DFT results

PBE+U gives EuSmB4C8 (P4/mmm) a volume of 10.2 Å³/atom.

PET-OMAD-S (machine-learned potential) predicts that Ge5Si (P-3m1) (ε_biax = -1% in the (0001) plane) has a lowest optical phonon at the zone centre (negative if imaginary) of 39.49 cm⁻¹.

PBEsol gives Sr3Mg3N4 (strontium magnesium nitride) (P2/m) (remark: doubtful) a density of states within about 0.2 eV of the Fermi level of 0.037 states/eV per atom.

PBEsol predicts that langasite-type Sr3Al3Si2TaO14 has a density of 4.588 g/cm³, a mean distance to the nearest neighbour of 1.811 Å, a lattice constant a of 8.199 Å, a lattice constant c of 5.004 Å and a mean distance from the Al site to its 4 nearest neighbours of 1.776 Å.

HSE06@PBE gives an isolated sheet of GaSe (gallium monoselenide) an electron affinity of 3.30 eV.

HSE06@PBE predicts that an isolated sheet of MoTe4Br (+1% in-plane uniaxial strain perpendicular to the shortest lattice vector) has an ionization energy of 5.25 eV.

PBEsol gives intermetallic MnPdPtNi (Pmmm) (remark: doubtful) a mean Fermi velocity of 3.025 10⁵ m/s.

PBE gives HfSiO4 (hafnium(IV) silicate) (F-43m) ((001) biaxial strain, ε∥ = -2.4%, ε⊥ = 0) a mean distance to the nearest neighbour of 1.658 Å, a shortest distance from Hf to its first shell of neighbours of 1.905 Å and a longest distance from Hf to its first shell of neighbours of 1.905 Å.

LDA gives Ti3Co3GeSi2 (P-6) (+1.2% uniaxial deformation along [1-100]) a lattice constant a of 6.013 Å, a lattice constant c of 3.614 Å, a density of 6.638 g/cm³, a mean distance to the nearest neighbour of 2.377 Å, a shortest distance from Si to its first shell of neighbours of 2.288 Å and a longest distance from Si to its first shell of neighbours of 2.568 Å.

PBE+D3(BJ) predicts that VZrS2Se2 (P-3m1) (ε_biax = +3% in the (0001) plane) has a lattice constant a of 3.595 Å, a lattice constant c of 11.19 Å, a density of 4.830 g/cm³, a mean distance to the nearest neighbour of 2.548 Å, a shortest distance from V to its first shell of neighbours of 2.434 Å and a longest distance from V to its first shell of neighbours of 2.434 Å.

PBEsol predicts that Sc4YB2N7 (Cm) (remark: doubtful: it includes the strain energy of another functional's geometry) has a formation energy of -1.37 eV/atom.

PBE gives CsKTeCl6 (F-43m) (+1% uniaxial deformation along [110]) (remark: doubtful) a hole mass (harmonic mean over directions) of 2.394 m_e.

LDA predicts that Zr2CrN3 (zirconium chromium nitride) (P-6m2) (P = 4 GPa) has a volume of 10.3 Å³/atom.

HSEsol gives a sheet of Mo2SSe3 a computed smallest direct gap of 2.141 eV.

mBJ predicts that Sc2AsPO8 (I-4m2) has a computed band gap of 5.32 eV.

optB86b-vdW gives NaTiNBr (R3m) (remark: doubtful) a density of states within about 0.2 eV of the Fermi level of 0.326 states/eV per atom and a spin polarisation near the Fermi level of 63.00 %.